Within ωB97M-V//r²SCAN+rVV10, ZrCp(NMe2)3 adsorbed on fluorinated bixbyite Y2O3(111), with 3.1 bridging F per nm² (not dissociated, surface concentration 0.52E14 cm-2) (remark: not checked against measurements) is found to have an energy of adsorption, negative when adsorption is favorable of -2.26 eV.
Within DFT-r2SCAN, a zirconium–barium defect pair (Zr_Hf–Ba_Hf) in monoclinic HfO2 (space group P2_1/c, No. 14) (charge state -2) (remark: such values missed their lab check) is found to have an initial-state ΔBE(O 1s) vs. defect-free crystal (single atom at r = 4.3 Å from defect center) of -0.88 eV and an initial-state ΔBE(O 1s) vs. defect-free crystal (single atom at r = 4.4 Å from defect center) of -0.68 eV.
A Cl atom (in Cl4Nb; bonded to Nb) of reacted NbCl5 (split into Cl4Nb (on Ir and O) and Cl (on Ir)) on Ir(111) with one fcc-bound O atom per four top-layer Ir atoms (2×2 periodicity) (0.98 nm⁻² coverage) was studied in r²SCAN ΔSCF on r²SCAN+rVV10 geometries (remark: its lab check passed, but had no case like this; other products may be lower), where its Cl 2p3/2 core-level binding energy (CLBE, Fermi-level reference, aligned to one measured peak) equals 197.51 eV.
Within DFT-r2SCAN, Sn on In's site at the In core of the 30° Shockley partial in InP (space group F-43m) (Burgers vector 1/6⟨112⟩, line along ⟨110⟩, glide plane (111), core structure: glide set, with its core atoms paired along the line, one defect per 16.7 Å of line) (remark: this method missed its lab check in Si; includes the potential of a charged line, which depends on the cell) is found to have a segregation energy to the dislocation with E_F at VBM + 0.56 eV, sign chosen so that positive means attraction of 0.74 eV and a segregation energy to the dislocation with E_F at VBM + 1.01 eV, sign chosen so that positive means attraction of 0.74 eV.
Cr on Al's site in wurtzite AlN (space group P63mc) (net spin 4 μB at charge -1 and 5 μB at charge -2) was studied in DFT-HSE06 (remark: such values missed their lab check), where its emission FWHM at 0 K for hole capture in charge state -2 equals 0.51 eV.
Within DFT-HSE06, C on O's site near the interface of amorphous SiO2 on amorphous InGaZnO4 (6.7 Å into the amorphous InGaZnO4 from interface 2) (remark: one site in one model; shallow levels aren't counted; includes a wider rearrangement of the stack; its depth differs with its charge) is found to have a stable charge q between the valence and conduction band edges of a-InGaZnO4 of 6 e.
an interfacial In dangling bond backed by two P and one O, with H added, in Al2O3 on In-terminated InP(001) (0.3 Å into InP from its cation-terminated (001) underside, which forms interface 2 with Al2O3) was studied in DFT-HSE06 (remark: one site in one model; the defect moves or rebonds away from this site; a lower structure may be missing; not checked against measurements), where its H removal energy referenced to the free atom at E_F = (E_c + E_v)/2 of InP (positive if bound) equals 1.68 eV and its energy released on binding a free H atom with the Fermi level at the bottom of the InP conduction band equals 2.34 eV.
the reaction Ni(PF3)* → Ni* + PF3* on Ni/Si-terminated NiSi(010) (axes b < a < c) was studied in RPBE//rev-vdW-DF2 (remark: this method puts whole depositions too far uphill), where its reaction energy E_rxn, non-interacting separate adsorbates equals 0.51 eV.
A Zn atom (bonded to 4 O; 2.90 Å from the defect) at interstitial H (charge -1; as a hydroxyl; nearest metals Zn at 2.3 Å, Zn at 2.4 Å, Zn at 2.5 Å, In at 2.5 Å and Zn at 2.8 Å) in amorphous phase of In-Ga-Zn-O with 5:1:6 cation stoichiometry was studied in DFT-r2SCAN (remark: not checked against measurements; a learned potential made the glass; it may ionize in a larger cell; metals trap two of the electrons, and in HSE06 such forms are almost never as stable as charge +1; without the cell's charged background, about 0.2 eV higher per unit of positive charge; with the core hole its sign may differ), where its Zn 1s XPS binding energy shift (initial-state approximation) referenced to the mean of all Zn sites in the defect-free film equals 0.57 eV and its initial-state chemical shift of the Zn 1s XPS binding energy from the same atom's defect-free value equals 0.20 eV.
An unsupported (100) film with a thickness of 2.94 nm, made of cubic Co (space group Fm-3m, No. 225) (17-layer slab at 300 K, current in the [001] direction) was studied in r²SCAN on rescaled PBEsol geometries (remark: not checked against measurements; a lower magnetic state may have been missed), where its width-normalized ballistic conductance equals 46.5 G₀/nm, its ballistic conductance per unit cross-sectional area equals 1.21 ×10¹⁵ S/m², its ballistic G/A as a fraction of the bulk value equals 0.958, its σ/σ_bulk (same constant τ) equals 0.905 and its relative contribution of the majority spin channel to the total ballistic conductance equals 43 %.
N replacing O near the interface of an amorphous HfO2 layer on amorphous InGa3Zn2O8 (site in the amorphous HfO2 film, 1.9 Å off interface 1, bonds to 3 hafnium and 1 zinc) was studied in HISS (remark: one site in one model; one charge is only metastable; includes a wider rearrangement of the stack; not converged with the cell's size; the same calculation in HSE06 missed its lab check), where its thermodynamic transition level ε(+3/+2) relative to the valence band maximum of amorphous InGa3Zn2O8 equals 3.85 eV.
The band of the antisymmetric deformation of CH3 bonded to C (4 modes per cell) at the reacting site after the step AlMe2(OiPr) → AlMe(OiPr)* + Me* on bare Mo(110) (1.1 nm² cell) was studied in rev-vdW-DF2 (remark: not checked against measurements; the product may have lower forms), where its out-of-plane IR intensity per cell equals 5.7 km/mol.
Within r²SCAN ΔSCF on r²SCAN+rVV10 geometries, a C atom (in a molecule with no bond to the surface; bonded to 2 H, O and C) of intact adsorbed SiMe3(OEt) on hydroxylated α-Al2O3(0001) slab carrying 15.3 bridging OH groups per square nanometer of surface (0.73 nm⁻² coverage) (remark: its lab check passed, but had no case like this) is found to have a C 1s binding energy (referenced to the vacuum level of the adsorbate-free surface, calibrated to one measured line) of 291.26 eV.
Within r²SCAN+rVV10, a short-circuited Mo(110)/wurtzite Al0.67Sc0.33N(0001)/Mo(110) capacitor (8 cation planes thick, ordered alloy with zigzag chains of the rarer cation, bcc Mo strained to fit the film, abrupt single-domain model, with Ta in place of the metal of the electrode's first plane at its top interface, polarized away from the top interface) (remark: not checked against measurements) is found to have an out-of-plane polarization at the film center normalized to the bulk value of 104 %.
Within PBEsol ΔSCF on HSE06 geometries, an O atom (bonded to 1 H at 0.96 Å and 3 Ga at 1.98 to 2.14 Å; bonded to the added H; 1.3 Å into the β-Ga2O3 from the interface) at interstitial H (charge +1; 0.3 Å into the β-Ga2O3 from the interface) in a stack of a-SiO2/(-201) β-Ga2O3 heterostructure (remark: atoms' shifts narrowly missed their lab check; one small model of the interface; a lower structure may be missing) is found to have a change in the same atom's O 1s binding energy on introducing the defect of 2.94 eV, an O 1s initial-state shift referenced to the same atom without the defect of 2.27 eV and a core-hole screening contribution to the O 1s shift with respect to the same atom in the absence of the defect of 0.67 eV.
A surface Ta atom (bonded to 5 N, and to N of the adsorbate; 0.5 Å below the adsorbate-free surface's top heavy atom; one of 2 alike) beside intact adsorbed Ta(NMe2)5 on bare, distorted (100) surface of cubic TaN (0.65 nm⁻² coverage) was studied in RPBE ΔSCF on r²SCAN+rVV10 geometries (remark: its lab check passed, but had no case like this; the thin slab distorts; the surface is metastable, as it has a lower form; partly dissociated, with a bond stretched by over 18%; the slab is probably too thin, so it may be 0.4 eV off), where its Ta 4f7/2 chemical shift referenced to the substrate's own Ta 4f7/2 line equals -0.20 eV.
Within rev-vdW-DF2 on r²SCAN+rVV10 geometries, the reaction Si-O + NH3 → Si-NH2 + H-O of one molecule with one Si-O bond in a-SiO2 after densification (min. found across such bonds) (remark: the same calculation in r2SCAN+rVV10 missed its lab check on reaction energies; the glass is a bond-switching model) is found to have an energy change on reaction, starting from the free gas and the gas-free glass (negative when favoured) of -0.12 eV.
Within TASK, C at an interstitial site near the interface between (1-100)-oriented 4H-SiC and its SiO2 overlayer (in a-SiO2, 1.0 Å from interface 2, bonded to 1 C + 3 Si for q = +2 and 1 C + 2 Si for q = -2) (remark: one site in one model; includes a wider rearrangement of the stack; the defect moves or rebonds away from this site; not converged with the cell's size; the same calculation in HSE06 missed its lab check) is found to have an effective U for charge state 0 of 3.95 eV.
Within PBEsol with spin-orbit coupling, α-In2Se3-type monolayer Ga2Se2Te (Se-Ga-Te-Ga-Se, bottom to top) (relaxation started from the polar configuration with the tetrahedral metal site below the octahedral one) (remark: not checked against measurements; rough, as the gap is nearly or fully closed; the polar form is unstable; another form is lower than the polar one) is found to have an E_VBM − E_vac (top-side vacuum, k at 0.11 of Γ→K) of -4.941 eV and a conduction-band minimum E_CBM at fractional position 0.96 along Γ→M, with the vacuum level above set to zero of -5.071 eV.
Within DFT-HSE06, a Si atom (bonded to 4 O at 1.61 to 1.64 Å; bonded to the added O; 2.6 Å into the amorphous SiO2 from the Si/SiO2 interface at the channel's upper face) at interstitial O (charge 0; 1.4 Å into the amorphous SiO2 from the Si/SiO2 interface at the channel's upper face) in a stack of HfO2/SiO2 on Si(001) (remark: one small model of the interface; atoms move off their sites) is found to have a ground-state IAO charge of Si of 1.85 e.
A tellurium–silicon defect pair (Te_Sb–Si_Sb) in GaSb (charge 0, Cs symmetry, local vibrational mode: the 3rd highest of 3) was studied in DFT-r2SCAN, where its harmonic vibrational frequency shift on substituting ³⁰Si for the defect's ²⁸Si equals -9.2 cm⁻¹.
Within B3LYP-D4/C-PCM with no outer waters, aqueous [FeI(H2O)5]⁺ (octahedral, quintet) is found to have a harmonic wavenumber of the highest-frequency mode of 3832 cm⁻¹.
Within transition-state theory on r²SCAN+rVV10, an isolated tungsten adatom on the (110) surface of tantalum subjected to 1.5% tensile biaxial strain (remark: not checked against measurements) is found to have a hop frequency per pathway in the easiest direction at 25 °C of 0.0078 s⁻¹, a hop frequency per pathway in the easiest direction at 100 °C of 6.3 s⁻¹, a hop frequency per pathway in the easiest direction at 250 °C of 13000 s⁻¹ and a hop frequency per pathway in the easiest direction at 400 °C of 890000 s⁻¹.
An unsupported (010) film with a thickness of 1.24 nm, made of orthorhombic Si2Ti (space group Fddd, No. 70) (a < b < c, 18 atomic layers thick, both surfaces Si-terminated and cut 0.72 Å above the next Ti layer, ordered N adlayer of 4.9 atoms/nm² on the top surface, transport along [10-1] at 300 K) was studied in PBEsol on rescaled r²SCAN geometries (remark: not checked against measurements; partly reconstructed from the ideal cut), where its width-normalized ballistic conductance at ΔE_F = -0.2 eV equals 5.97 G₀/nm, its width-normalized ballistic conductance at ΔE_F = -0.1 eV equals 5.71 G₀/nm, its width-normalized ballistic conductance at ΔE_F = +0.1 eV equals 5.84 G₀/nm and its width-normalized ballistic conductance at ΔE_F = +0.2 eV equals 6.16 G₀/nm.
A Ga atom (neighbours O at 1.92, 1.93, 1.98 and 2.06 Å; H at 1.66 Å; nearest metal Zn at 2.88 Å; 1.66 Å from the defect) at an O vacancy holding one H (charge +1; as H on metal; the missing O was bonded to 1 In, 1 Ga and 1 Zn; nearest metals Zn at 2.0 Å, Ga at 2.0 Å, In at 2.9 Å, Ga at 3.1 Å and Ga at 3.2 Å) in amorphous phase of In-Ga-Zn-O with 1:2:1 cation stoichiometry was studied in DFT-r2SCAN (remark: not checked against measurements; a learned potential made the glass; without the cell's charged background, about 0.2 eV higher per unit of positive charge; with the core hole its sign may differ), where its Ga 1s XPS binding energy shift (initial-state approximation) referenced to the mean of all Ga sites in the defect-free film equals 0.67 eV and its initial-state chemical shift of the Ga 1s XPS binding energy from the same atom's defect-free value equals 0.40 eV.
Within rev-vdW-DF2, the band of the antisymmetric deformation of CH3 bonded to N (2 modes per cell) at the reacting site after the step NMe2* → NMe* + CH3* (earlier: NMe2 is adsorbed alone) on bare Ru(0001) (1.0 nm² cell) (remark: such values missed their lab check in r2SCAN+rVV10; the product may have lower forms) is found to have an intensity-weighted ⟨ν̃_harm⟩ of 1408 cm⁻¹.
Within DFT-r2SCAN, O vacancy near the amorphous La2O3/amorphous HfO2 interface (a-HfO2 side, 2.3 Å from interface 1, site with 3 Hf nearest neighbors) (remark: one site in one model; not converged with the cell's size; a lower structure may be missing; the same calculation in HSE06 missed its lab check) is found to have a thermodynamic transition level ε(+2/+1) relative to the valence band maximum of amorphous La2O3 of 2.53 eV.
Within LAK on r²SCAN geometries, a Ga atom (bonded to 4 O; 3.14 Å from the defect) at interstitial H (charge -1; as H on metal; nearest metals Zn at 1.7 Å, In at 1.8 Å, Zn at 2.8 Å, Ga at 3.1 Å and In at 3.2 Å) in amorphous In-Ga-Zn oxide (In:Ga:Zn = 3:1:1) (remark: such values missed their lab check; a learned potential made the glass; usually not the lowest form at this charge) is found to have a ⁷¹Ga quadrupolar coupling constant C_Q of 15.0 MHz.
Within rev-vdW-DF2 with HSE06 band edges, interstitial Au in 2H-MoTe2 (space group P63/mmc) (with the pure elements as reservoirs) (remark: a lower state may be missing; not checked against measurements) is found to have a formation energy for E_F in the middle of the band gap of 1.70 eV and a defect charge state q (E_F at midgap) of 1 e.
Within DFT-r2SCAN, B on Ga's site next to Mn on Ga's site in wurtzite GaN (space group P63mc) (charge -1, C1 symmetry, local vibrational mode: the 6th highest of 7, in a phonon gap) is found to have a fractional contribution of the defect's boron atom to the kinetic energy of the mode of 0.25, a normalized kinetic energy distribution (KED) weight in the mode for a neighboring N atom 1.71 Å away from the defect's B of 0.15, a normalized kinetic energy distribution (KED) weight in the mode for a neighboring N atom 1.69 Å away from the defect's B of 0.15, a normalized kinetic energy distribution (KED) weight in the mode for a neighboring N atom 1.66 Å away from the defect's B of 0.12, a normalized kinetic energy distribution (KED) weight in the mode for a neighboring N atom 1.58 Å away from the defect's B of 0.12 and an angle between the c axis and the displacement of the defect B atom of 34 deg.
Within DFT-r2SCAN, the V_Ga-H complex near the interface of coherently strained Al0.25Ga0.75N on GaN(0001) (4.2 Å into the Al0.25Ga0.75N from interface 1, the Ga face, (0001), of GaN against Al0.25Ga0.75N) (remark: one site in one model; the defect moves or rebonds away from this site; a broken-symmetry spin state; not checked against measurements) is found to have a hydrogen binding energy referenced to the free atom (Fermi energy at the GaN valence-band maximum, positive if favourable) of 4.62 eV.
Within ωB97M-V/SMD//B3LYP-D4, H3O⁺-mediated Sn–O bond hydrolysis in Sn(OH)2F–OSn(OH)3 (SnO2 cluster model) in aqueous solution (hydrolysis reaction, 3 additional explicit waters, etchant concentration 1 mol/L) (remark: this method missed its lab check; the change with temperature is unreliable; the metal has fewer neighbors than in many solids, so may react far more easily than its film; the metal may hold too few waters; ωB97M-V's barriers on metals are below measured ones; forms with a further bridge, which can be much lower, were left out) is found to have a maximum Gibbs energy rise from the reactants or any minimum to a later transition state at 80 °C of 51.5 kJ mol⁻¹, a log10 of the reaction rate per bond in 1/s from the Eyring equation at 80 °C with 1 M etchant of 5.2, a maximum Gibbs energy rise from the reactants or any minimum to a later transition state at 160 °C of 53.1 kJ mol⁻¹ and a log10 of the reaction rate per bond in 1/s from the Eyring equation at 160 °C with 1 M etchant of 6.6.